CsI (space group #216) | DFT-PBE | density 2.58 g/cm³ | energy above competing phases 89 meV/atom | cohesive energy 2.50 eV/atom; vs measured: CsI (Pm-3m): density 4.51 g/cm³ (298 K, unactivated), cohesive energy 127 kcal/mol (eight-coordinate structure)
Ba₂TiSi₂O₈ (space group #100), gap: G0W0, wavelength: 589, thickness: 500 | r²SCAN with independent particles and G0W0's gap, at 589 nm | refractive index at 589 nm, if that lies below the direct gap 1.71 | birefringence at 589 nm, if that lies below the direct gap 0.051
SiAs (space group #160) | DFT-r2SCAN | volume 23.9 Å³/atom
TlNiCl3 (space group R-3m) | DFT-HSE06 | calculated band gap 3.92 eV
LaAl(BO₃)₂ (space group #148), gap: HSE06, wavelength: 589, thickness: 500 | r²SCAN with independent particles and HSE06's gap, at 589 nm | refractive index at 589 nm 1.75 | birefringence at 589 nm 0.054
MnH2BO3(OH) (space group P21) | DFT-PBE | calculated band gap 2.61 eV
NpO₂ (space group #225) | Slack's formula on r²SCAN's elastic constants | lattice thermal conductivity at 300 K by Slack's formula 8.8 W/(m K); vs measured: thermal conductivity 6.2 W/(m K) (298 K)
ordered Cs₀.₅Li₀.₅Cl (space group #15) | DFT-HSE06 | calculated band gap 6.67 eV
PaCo2Ge2 (space group I4/mmm) | DFT-r2SCAN | energy of formation -0.48 eV/atom
Tl₂HfCl₆ (space group #225) | DFT-HSE06 | calculated band gap 5.16 eV
betaII-Li₂FeSiO₄ | DFT-PBE | largest atomic moment 3.17 μB | magnetisation 0.00 T | lead of parallel spins over the best other order -9 meV per magnetic atom
BeCO₃ (space group #14) | a learned potential, on a structure that the potential relaxed and DFT didn't | volume by a learned potential, on a structure that it relaxed and DFT didn't 10.20 Å³ per atom | formation energy by a learned potential, on a structure that it relaxed and DFT didn't -2.080 eV per atom | energy above rivals by a learned potential, on a structure that it relaxed and DFT didn't 97 meV per atom; vs measured: BeCO3 (phase not stated): formation enthalpy -245 kcal/mol (298.15 K)
K₂LiScF₆ (space group #166) | DFT-HSE06 | calculated band gap 9.30 eV
NaAlGe (space group P4/nmm) | DFT-HSE06 | calculated band gap 0.00 eV
BaGeOS₂ (space group #19) | DFT-HSE06 | calculated least direct gap 4.41 eV
Zn₃MnTe₄ (space group #215) | r²SCAN+rVV10 | density 5.47 g/cm³ | energy above competing phases 15 meV/atom | cohesive energy 2.84 eV/atom
SrCrAcO₄ (space group #107) | r²SCAN+U | largest atomic moment 2.35 μB | magnetisation 0.00 T | lead of parallel spins over the best other order -76 meV per magnetic atom
rhombohedral ZnIn2S4 (space group R3m) | r²SCANh | net moment 0.00 μB/atom
NaAuF₄ (space group #84) | DFT-r2SCAN | density 4.71 g/cm³ | energy above competing phases 102 meV/atom | cohesive energy 3.15 eV/atom; vs measured: NaAuF4 (KBrF4 type, I4/mcm): density 5.88 g/cm³ (powder, X-ray density)
BaAl2Se2S2 (space group F222) | DFT-HSE06 | net moment 0.00 μB/atom
LiFeTiO₄ (space group #74) | r²SCAN+U | density 3.91 g/cm³ | energy above competing phases 36 meV/atom
B₂SO₆ (space group #43) | PBE0 | energy of formation -1.86 eV/atom
LuAcO₃ (space group #62) | DFT-r2SCAN | volume 15.3 Å³/atom
TlPO₄ (space group #63) | DFT-HSE06 | calculated band gap 2.68 eV